Formula	Symmetry	Case	Theory	Remark	Defect formation energy [eV]
Cr1 S8 Sb3	R-3m	point defect Vac_S^{0} (next to 3 Sb), supercell size: 24 atoms, reference: pure elements	HSE06	doubtful: it includes the strain energy of another functional's geometry	0.61
Nb4 Ni1 P1	P4/mcc	point defect O_i^{0}, supercell size: 24 atoms, reference: pure elements	r²SCAN	-	-2.22
In2 Mg1 Ni1 Rh4	P4/mmm	point defect Rh_Ni^{0}, supercell size: 32 atoms, reference: pure elements	r²SCAN	-	0.45
Zn4STe3	P1	neutral Te vacancy (site 2 of 3), 32-atom cell, from the pure elements	PBEsol+D3(BJ)	doubtful: it includes the strain energy of another functional's geometry	3.40
TaMo4CN4	P3m1	neutral N vacancy (site 3 of 4), 40-atom cell, from the pure elements	r2SCAN+D3(BJ)	-	1.39
Ba2In3Ga4Sn	P-4m2	neutral Ga interstitial, 30-atom cell, from the pure elements	r2SCAN+D3(BJ)-ATM+SOC	doubtful: it includes the strain energy of another functional's geometry	1.60
Pt4AgZn5	P4/mmm	neutral Zn vacancy (site 2 of 3), 40-atom cell, from the pure elements	r²SCAN	-	0.98
ordered Hf0.5Ti1.5C	P63/mmc	point defect Vac_Hf^{0}, supercell size: 48 atoms, reference: pure elements	PBEsol	-	2.55
Ag1 La1 O1 Se1	P4/nmm	point defect He_i^{0}, supercell size: 32 atoms, reference: pure elements	HSE06	doubtful: it includes the strain energy of another functional's geometry	1.05
Cd1 Hg5 Te6	P1	point defect H_i^{0}, supercell size: 24 atoms, reference: pure elements	rVV10	doubtful: it includes the strain energy of another functional's geometry	1.35
Ag1 Ba2 Pd3 Sb4	P-4m2	point defect B_i^{0}, supercell size: 30 atoms, reference: pure elements	r2SCAN+rVV10	doubtful: it includes the strain energy of another functional's geometry	1.62
TaW3S2Se6	Pm	neutral W-on-Se antisite (site 5 of 6), 24-atom cell, from the pure elements	rev-vdW-DF2	-	5.41
Fe1 Mo4 Ta5	P4/mmm	point defect Vac_Ta^{0} (site 1 of 3), supercell size: 40 atoms, reference: pure elements	r²SCAN	-	5.01
Ca1 Cu1 Sc1 Se3	P21/m	point defect Vac_Sc^{0}, supercell size: 24 atoms, reference: pure elements	HSE06	doubtful: it includes the strain energy of another functional's geometry	7.75
TiCu3S4	I-42m	neutral Cu vacancy (site 2 of 2), 32-atom cell, from the pure elements	PET-OMat-S (machine-learned potential)	-	1.35
Ni2CuSb	Fm-3m	neutral Cu-on-Ni antisite, 32-atom cell, from the pure elements	LDA	doubtful: it includes the strain energy of another functional's geometry	0.54
Ge1 Hf2 O8 Ti1	P2/m	point defect F_i^{0}, supercell size: 24 atoms, reference: pure elements	WC	doubtful: it includes the strain energy of another functional's geometry	0.82
Co4 Ni1 Pd1	P-6m2	point defect Vac_Co^{0} (next to 9 Co and 3 Pd), supercell size: 54 atoms, reference: pure elements	PET-OMat-S (machine-learned potential)	-	1.54
Bi3 Sb1 Sn3	P-1	point defect Vac_Sn^{0} (site 2 of 3), supercell size: 28 atoms, reference: pure elements	HSE06	doubtful: it includes the strain energy of another functional's geometry	0.37
Ba2GaNbO6	P4/mmm	neutral Nb-on-Ga antisite, 40-atom cell, from the pure elements	r2SCAN-L	doubtful: it includes the strain energy of another functional's geometry	-2.69
Ga2 La2 Ni3	P21/m	point defect Ni_Ga^{0}, supercell size: 28 atoms, reference: pure elements	HSE06	doubtful: it includes the strain energy of another functional's geometry	1.09
NbW3Mo2	P4/mmm	neutral W vacancy (next to 4 Mo and 4 W), 24-atom cell, from the pure elements	PBEsol	-	4.22
Ba3 O9 Pb1 Ti2	P-3m1	point defect Vac_Ba^{0} (site 2 of 2), supercell size: 30 atoms, reference: pure elements	SOGGA	doubtful: it includes the strain energy of another functional's geometry	9.08
Ba6 N1 Na16	Im-3m	point defect H_i^{0}, supercell size: 46 atoms, reference: pure elements	PBEsol	-	-0.79